We ran rev-vdW-DF2 on Al(CH3CH(CH2)CH3)2(N(CH3)2) adsorbed on Al-terminated Al3Ta(110) and found that its shortest bond between an Al atom of the adsorbate and an Al atom of the surface is 2.63 Å, its minimum bond length from adsorbed-species aluminum to surface tantalum is 2.91 Å, its minimum bond length from adsorbed-species carbon to surface aluminum is 2.24 Å, its minimum bond length from adsorbed-species nitrogen to surface aluminum is 1.99 Å, its max. Al-C bond length (adsorbate) is 2.30 Å and its maximum C-C bond length within the adsorbate is 1.54 Å.

When the AlH(CH$_{3}$)$_{2}$/Al$_{3}$Sc(111) adsorption system (Al/Sc-terminated, 16.4 Al/nm² preadsorbed) (1.16 nm² cell) is calculated with rev-vdW-DF2 (remark: the surface itself rearranges; the layer rearranges into a lower form than its reference; an adsorbed state may be short-lived), the shortest bond between an Al atom of the adsorbate and an Al atom of the surface is 2.68 Å, the minimum bond length from adsorbed-species hydrogen to surface aluminum is 1.69 Å, the intramolecular Al–C bond length of the adsorbed species is 1.97 Å and the intramolecular Al–H bond length of the adsorbed species is 1.82 Å.